Simulation summary

crystal & system & method & remark & energy relative to 0.5 rock-salt SrO + 0.5 rock-salt BaO [meV per formula unit] \\
\hline
a (110) superlattice of rock-salt SrO and BaO & 1 and 1 cation planes in turn, stress-free & GGA-PBEsol & not checked against measurements & 90.6 \\